First-principles data

LaRhNiSnAs in P4/nmm by optB86b-vdW (remark: doubtful: it includes the strain energy of another functional's geometry) → heat of formation -0.8 eV per atom
RhPt2Ni5 in I4/mmm by r²SCAN → heat of formation -0.1 eV per atom
Cs2BiF6 in P-3m1 by PET-MAD-S 1.6 (machine-learned potential) → heat of formation -2.7 eV per atom
CaMg2ZnN in P4/mmm by HSE06 → heat of formation -0.3 eV per atom